Compound	Theory	Interfacial energy [J/m^2]
PdCu/c-BN(110) interface	r²SCAN	3.57
La₃Sn₇/SiGe(001) interface	r²SCAN	0.11
PtGe2 on InGaP2(001)	r²SCAN	0.69
Ca₂N/CdTe(001) interface	r²SCAN	-1.31
Ta₂Se/InGaP₂(001) interface	r²SCAN	-0.18
PtIn₂/GaAs(110) interface	r²SCAN	0.93
RhIn/α-Ga₂O₃(0001) interface	r²SCAN	0.63
CoSi₂/AlGaSb₂(110) interface	r²SCAN	1.29